Calculated properties

ωB97M-V//ωB97X-D3(BJ) gives the gas-phase dissociative electron attachment e⁻ + AlMeCl → AlCl + CH3⁻ (remark: not checked against measurements) a 0 K thermochemical threshold energy of 1.27 eV.

PBEsol on r²SCAN+rVV10 geometries predicts that a ferroelectric Pca2_1 Hf<sub>0.5</sub>Zr<sub>0.5</sub>O<sub>2</sub>(001) film sandwiched between Mo(110) electrodes under short-circuit conditions (8 cation planes thick, ordered alloy, bcc Mo strained to fit the film, abrupt single-domain model, polarization counted from cubic fluorite, with Ta in place of all the outermost cations and 1/2 O added for each outermost cation at its top interface, polarized away from the top interface) (remark: not checked against measurements) has a change in electron barrier height at the top interface relative to the stoichiometric interface of 0.36 eV.

LAK on r²SCAN geometries gives a Zn atom (bonded to 4 O; 2.26 Å from the defect) at an O vacancy (charge 0; the missing O was bonded to 1 In, 1 Ga and 2 Zn; nearest metals Zn at 1.6 Å, In at 1.9 Å, Zn at 2.3 Å, Ga at 2.5 Å and Zn at 3.2 Å) in a-In–Ga–Zn–O with cation ratio In:Ga:Zn = 1:1:2 (remark: such values missed their lab check; a learned potential made the glass; it may ionize in a larger cell; includes a lasting rearrangement of the glass) a ⁶⁷Zn C_Q of 26.6 MHz.

optB88-vdW//rev-vdW-DF2 predicts that the transfer of one nitrogen atom from adsorbed MoN(CO)2 to the Mo/N-terminated β-Mo2N(001) surface to leave adsorbed Mo(CO)2 (remark: this method puts whole depositions too far uphill; the surface itself rearranges) has a ΔE<sub>r</sub> (each adsorbed species calculated separately) of -0.43 eV.

r²SCAN on HSE06 geometries gives the Os<sub>i</sub> defect in Si (charge +1, spin 1/2, about D2d symmetry, nucleus: Si with 4 Si at 2.35 to 2.36 Å, 4.5 Å from the atom with the most spin, mean of 8 alike) (remark: sensitive to the k-mesh) an atomic spin population (Voronoi partitioning) of 0.004 electrons.

r2SCAN predicts that a Zn atom (bonded to 3 O and 1 H; to 3 O without the defect; 1.69 Å from the defect) at interstitial H (charge -1; as H on metal; nearest metals Zn at 1.7 Å, Zn at 1.7 Å, Zn at 2.4 Å, Zn at 3.1 Å and In at 3.1 Å) in amorphous In-Ga-Zn oxide (In:Ga:Zn = 1:3:2) (remark: such values missed their lab check; a learned potential made the glass; usually not the lowest form at this charge; the sign means little, as η is near 1) has a ⁶⁷Zn C_Q of -15.4 MHz and an asymmetry parameter η of the electric field gradient tensor of 0.96.

scalar-relativistic r²SCAN gives an isolated pair of neutral Ne and Fe atoms (lowest electronic state found, spin-unrestricted) a number of spin-up minus spin-down electrons with the atoms 1.8 Å apart of 4, a number of spin-up minus spin-down electrons with the atoms 2 Å apart of 4, a number of spin-up minus spin-down electrons with the atoms 2.2 Å apart of 4, a number of spin-up minus spin-down electrons with the atoms 2.4 Å apart of 4, a number of spin-up minus spin-down electrons with the atoms 2.6 Å apart of 4 and a number of spin-up minus spin-down electrons with the atoms 2.8 Å apart of 4.

DD-RSH-CAM predicts that the W<sub>Ti</sub> defect in cubic SrTiO<sub>3</sub> (#221) has a nearest-neighbour W–O distance, charge state +2 of 1.90 Å, a W off-site displacement, q = +2 of 0.00 Å, a nearest-neighbour W–O distance, charge state +1 of 1.89 Å, a W off-site displacement, q = +1 of 0.00 Å, a nearest-neighbour W–O distance, charge state 0 of 1.97 Å and a W off-site displacement, q = 0 of 0.00 Å.

r²SCAN+rVV10 gives a C atom (in C6H18N3Si; bonded to 3 H and N; one of 6 alike) of reacted SiH(NMe2)3 (split into C6H18N3Si (on Co and Si) and H (on Co)) on clean CoSi<sub>2</sub>(111) surface with Si–Co–Si trilayer termination (adsorbate coverage of 0.91 per nm²) (remark: other products may be lower) a length of the C–H bond of 1.09 Å, a length of the C–N bond of 1.48 Å and a vertical offset Δz from the highest non-H atom of the pre-adsorption surface of 2.7 Å.

LAK on r²SCAN geometries gives an O atom (neighbours Ga at 1.88 Å (which has 4 O), Ga at 1.89 Å (4 O), In at 2.27 Å (5 O); 2.92 Å from the defect) at an O vacancy holding one H (charge +1; as H on metal; the missing O was bonded to 2 In and 1 Ga; nearest metals Ga at 1.9 Å, In at 2.2 Å, In at 2.4 Å, Ga at 3.0 Å and Ga at 3.4 Å) in amorphous indium-gallium oxide (1:2 In:Ga) (remark: such values missed their lab check; a learned potential made the glass) an oxygen-17 quadrupolar coupling C_Q of 6.39 MHz and an asymmetry parameter η of the electric field gradient tensor of 0.25.

transition-state theory on ωB97M-V//r²SCAN+rVV10 predicts that the reaction Ru(dmbd)(CO)3 → Ru(dmbd)(CO)2* + CO (Ru(dmbd)(CO)3 = tricarbonyl(2,3-dimethylbutadiene)ruthenium) on a-Ta<sub>2</sub>O<sub>5</sub> (4.7 OH/nm²) (A = 1.27 nm², P = 10 Pa) (remark: r2SCAN+rVV10 missed its lab check on sticking probabilities; one patch of a glass that a learned potential made; other bonds change too; the slab has a lower form) has a log10 of the net turnover frequency in s⁻¹ at 150 °C, neglecting competing reactions of -7.3, a log10 of the net turnover frequency in s⁻¹ at 250 °C, neglecting competing reactions of -6.1, a log10 of the net turnover frequency in s⁻¹ at 350 °C, neglecting competing reactions of -5.2 and a log10 of the net turnover frequency in s⁻¹ at 450 °C, neglecting competing reactions of -4.6.

r2SCAN predicts that a Zn atom (with a share of the trapped electrons; neighbours O at 2.08, 2.10, 2.14 and 2.20 Å; nearest metal Zn at 2.52 Å; 4.44 Å from the defect) at interstitial H (charge -1; as a hydroxyl; nearest metals Ga at 2.4 Å, Zn at 2.5 Å, Zn at 2.5 Å, Zn at 2.6 Å and Zn at 3.0 Å) in amorphous gallium-zinc oxide (1:2 Ga:Zn) (remark: such values missed their lab check; a learned potential made the glass; it may ionize in a larger cell; metals trap two of the electrons, and in HSE06 such forms are almost never as stable as charge +1) has a ⁶⁷Zn C_Q of 16.9 MHz and an asymmetry parameter η of the electric field gradient tensor of 0.43.

rev-vdW-DF2 on r²SCAN+rVV10 geometries gives one N2 molecule on free-standing pristine monolayer 1H-MoS2 (remark: r2SCAN+rVV10 missed its lab check on the few such cases measured) an E(physisorbed system) − E(clean surface) − E(free adsorbate) of -0.091 eV.

r2SCAN predicts that an O atom (bonded to 1 In and 2 Ga at 1.87 to 2.14 Å) in amorphous indium-gallium oxide (1:1 In:Ga) (pristine structure from quench run 3) (remark: such values missed their lab check; a learned potential made the glass) has an oxygen-17 quadrupolar coupling C_Q of 6.41 MHz and an asymmetry parameter η of the electric field gradient tensor of 0.32.

PBEsol predicts that a lone molybdenum adatom on a pseudomorphic Ir monolayer film on Ru(0001) (remark: the same calculation in r2SCAN+rVV10 missed its lab check on metal adatoms; the added element's arrangement is assumed) has a ΔE<sub>ads</sub> from the free atom (negative = exothermic) of -5.817 eV.

ωB97X-D3(BJ) gives gaseous SiH2(C2H4)⁺ (doublet, cation of: (ethylene)dihydridosilicon) a net atomic charge of silicon in the Hirshfeld scheme of 0.60 e, a Hirshfeld charge of each terminal hydrogen attached directly to the central silicon of 0.01 e, a total Hirshfeld charge of the C2H4 fragment of 0.38 e, a Hirshfeld spin on Si of 0.45, a Hirshfeld spin population ρ<sub>spin</sub> of each single-atom H substituent on the central Si of 0.01 and a Hirshfeld spin population on the ethylene ligand of 0.54.

r²SCAN+rVV10 gives Si-doped polar orthorhombic Hf<sub>0.5</sub>Zr<sub>0.5</sub>O<sub>2</sub> (Pca2₁) with Si on 6.25% of cation sites (cell and ions relaxed to zero stress, single Hf<sub>15</sub>Zr<sub>15</sub>Si<sub>2</sub>O<sub>64</sub> SQS cell) a ⟨Z*⟩ of Si of 4.16 e, a ⟨Z*⟩ of Hf of 5.23 e, a ⟨Z*⟩ of Zr of 5.28 e and a ⟨Z*⟩ of O of -2.59 e.

r2SCAN gives Li<sub>i</sub> migration in TiSi<sub>2</sub> (#70) (lattice constants ordered as a < b < c) (remark: not checked against measurements) an E<sub>m</sub> along [110] of 0.39 eV, a migration barrier in all three dimensions of 0.63 eV and a highest saddle-point energy along the Li diffusion path relative to bulk Li of 2.84 eV.

r²SCAN + T-matrix and Boltzmann transport predicts that the Ca<sub>Si</sub> defect in β-Si<sub>3</sub>N<sub>4</sub> (charge -2, defect conc. 1E20 cm-3, w/o free-carrier scattering) (remark: this method missed its lab check on dopants that give free carriers; the defect's scattering is probably a little low; this method makes the pure crystal's conductivity far too high) has an in-plane (⊥ c) lattice thermal conductivity at 300 K of 43.7 W m-1 K-1 and a κ<sub>L</sub> ∥ c at 300 K of 77.9 W m-1 K-1.

r2SCAN predicts that zincblende Zn<sub>0.67</sub>Mg<sub>0.33</sub>O with 2.08% Ti and 2.08% charge-compensating vacancies on the cation sublattice (cell and ions relaxed to zero stress, single Zn<sub>30</sub>Mg<sub>16</sub>TiO<sub>48</sub> SQS cell) (remark: not checked against measurements) has a lattice constant a of 4.560 Å.

r²SCAN+rVV10 predicts that the reaction O-H* + Hf(NEtMe)4 → O-Hf(NEtMe)3* + HNEtMe (Hf(NEtMe)4 = tetrakis(ethylmethylamido)hafnium) at a full inhibitor layer of aniline (bound by aniline + OH* → C6H6N* + H2O; 4.2 per nm²) on amorphous HfO2 with 6.7 OH per nm² (1.19 nm² cell) (remark: not checked against measurements; a surface atom is drawn up, over an unknown barrier; an unconfirmed saddle; one patch of a glass that a learned potential made) has an E<sub>TS</sub> relative to the separated reactants of 1.39 eV and a ΔE<sub>TS</sub> = E<sub>TS</sub>(with inhibitor) − E<sub>TS</sub>(without inhibitor), best site on each surface of 3.55 eV.

HSE06 gives an O vacancy near the interface of orthorhombic Hf0.5Zr0.5O2(100) on amorphous SiO2 (3.0 Å into the amorphous SiO2 from interface 1, at a site bonded to 2 Si) (remark: one site in one model) a total spin magnetic moment (q = +2) of 0.00 μB and a smallest Si-Si interatomic distance across the vacant site (charge state +2) of 4.66 Å.

PBEsol (partly with r²SCAN force constants) + T-matrix and Boltzmann transport gives the Y<sub>Ge</sub> defect in Ge (charge state -1, off-center Y, free-carrier scattering neglected, defect concentration 1×10²⁰ cm⁻³) (remark: the same calculation in r2SCAN missed its lab check on dopants that give free carriers; from a small supercell, whose images affect the defect strongly; the host's gap nearly or wholly closes in this functional; rough, as an atom is too loosely held to be harmonic; rough, as it relaxed to another structure than r2SCAN's; that move may be an artifact of one k-point; rough, as its distortion may be an artifact of one k-point) a lattice thermal conductivity at 300 K with a boundary scattering length of 20 nm of 4.48 W m-1 K-1, a lattice thermal conductivity at 300 K with a boundary scattering length of 100 nm of 6.78 W m-1 K-1 and a lattice thermal conductivity at 300 K with a boundary scattering length of 1000 nm of 8.97 W m-1 K-1.

r²SCAN+rVV10 gives a CaTiO<sub>3</sub>-based perovskite alloy with 6 Y on the Ca sublattice and 6 Al on the Ti sublattice per 8 formula units (single SQS realization in space group Pm, no external stress, a ≤ b ≤ c in the pseudocubic frame) (remark: not checked against measurements; the perovskite cell's tilts and polarity may come from its cation order) an average inter-octahedral bond angle at the shared anions of 152.9 degrees and a largest deviation of α, β or γ from 90° of 1.3 degrees.